Simulation summary

Crystal & System & Method & Remark & Result \\
\hline
bare RuAl(110) surface & Cl atom (in Cl3Nb; bonded to Nb, and to Ru of the surface) of reacted NbCl5 (split into Cl3Nb (on Al and Ru) and 2 × Cl (on Al and Ru)), coverage 1.00 per nm² & r²SCAN ΔSCF on r²SCAN+rVV10 geometries & not checked against measurements; other products may be lower & ΔEB(Cl 2p3/2) + Φ(adsorbate-free surface), relative to the average over 5 Cl bonded to Nb in gaseous NbCl5 -2.35 eV; initial-state part of the Cl 2p3/2 shift (relative to Cl bonded to Nb in gaseous NbCl5, a mean over 5 such atoms, after adding the adsorbate-free surface's work function) -0.02 eV; final-state (screening) part of the Cl 2p3/2 shift (relative to Cl bonded to Nb in gaseous NbCl5, a mean over 5 such atoms, after adding the adsorbate-free surface's work function) -2.33 eV \\
Si0.5Ge0.5(100)-p(2×2) (clean, asymmetric-dimer model) & Cl atom (bonded to Si of the surface) of reacted Si2Cl6 (split into Cl5Si2 (on Ge) and Cl (on Si)), coverage 0.82 per nm² & r²SCAN ΔSCF on r²SCAN+rVV10 geometries & not checked against measurements; one random arrangement of the alloy; other products may be lower & Cl 2p3/2 core-electron binding energy shift (ΔCEBE) relative to Cl bound to Si in an isolated Si2Cl6 molecule -2.53 eV; ΔBE_initial(Cl 2p3/2) vs. Cl bonded to Si in Si2Cl6(g) -0.57 eV; screening contribution to the Cl 2p3/2 binding energy shift with respect to Cl bound to Si in gaseous Si2Cl6 -1.96 eV \\